oxygen atom at a regular site near the amorphous Al2O3/amorphous InGaZn4O7 interface, 2.1 Å into the amorphous Al2O3 from interface 2, total charge +1, reaction: O-H → H on another O, sought towards the channel's middle
functional: HISS
remark: one path at one site in one model; the products have a lower arrangement; not checked against measurements
reverse activation energy: 0.82 eV
reaction energy (negative = exothermic): -0.59 eV

bare anatase TiO2(101), etch step *TiCl3 + HCl(g) → *TiCl3-Cl + H (on 1 O) (HCl splitting its H-Cl bond; once the site has reacted with 3 HCl), 1.16 nm² cell
functional: ωB97M-V//r2SCAN+rVV10
remark: not checked against measurements; a higher saddle may lie on the way; a lower path may exist; other bonds change too; the product isn't quite the equation's; the saddle covers only a later part of the step; the saddle covers only part of the step; the saddle may be that of another motion
reverse activation energy: 0.59 eV

LaF3(0001), ligand transfer F* + Si(CH3)4 → CH3* + SiF(CH3)3, which hands CH3 to a top La atom (originally bonded to 9 F), 1.33 nm² cell
functional: HSE06-D3(BJ)//r2SCAN+rVV10
remark: r2SCAN+rVV10 missed its lab check on barriers; other bonds change too
transition-state energy relative to the adsorbed products: 0.35 eV

Si dangling bond back-bonded to two Si and one O near the interface of the HfO2/SiO2/Si(001) stack, 0.6 Å into the Si from interface 1, the upper (001) face of Si against SiO2, total charge 0, reaction: Si-H → bare Si + H in a nearby bond
functional: HISS
remark: one path at one site in one model; the products have a lower arrangement; the same calculation in HSE06 missed its lab check
reverse activation energy: 0.74 eV
reaction energy (negative = exothermic): 2.62 eV